Simulation summary

r2SCAN gives monoclinic InAu5Ag in C2/c a ρλ along the worst axis of 15.3 ×10⁻¹⁶ Ω m².
r2SCAN+U shifted to the HSE06 gap gives orthorhombic VCs2F6 in Immm a long-wavelength refractive index of 1.51, a high-frequency relative permittivity of 2.28, an index of refraction at 589 nm of 1.52, a long-wavelength birefringence of 0.014, a birefringence at 589 nm of 0.015 and a V-number of 55.
r2SCAN+rVV10 shifted to the HSE06 gap gives monoclinic PaIn2LiSe4 in P2/m a principal refractive index at 589 nm (axis close to the bc-plane normal) of 3.37, a refractive index along the b axis at 589 nm of 3.59 and a n at 589 nm along the indicatrix axis 9° from the crystallographic c axis of 3.96.
r2SCAN+rVV10 gives orthorhombic BiN2F5 in Immm a density ρ of 4.04 g/cm^3.
r2SCAN gives orthorhombic GaIrLaCa in Amm2 a width of the photon-energy range with hyperbolic dispersion of 0.00 eV and a mean interband ε″ (800–2500 nm) of 37.
r2SCAN+rVV10 gives K2Cr2USe6 in C2/m a closest Cr–Se contact distance of 2.57 Å, a closest U–Se contact distance of 2.81 Å and a closest K–Se contact distance of 3.21 Å.
r2SCAN gives tetragonal NpOS in P4/nmm a ratio of absorption cross-section to particle volume for a small sphere suspended in water at wavelengths of 400 to 700 nm of 10 μm²/μm³ and a ratio of absorption cross-section to particle volume for a small sphere suspended in water at wavelengths of 700 to 1350 nm of 3.8 μm²/μm³.
HSE06 gives monoclinic CrNa2KF6 in P21/c a computed Eg of 6.04 eV.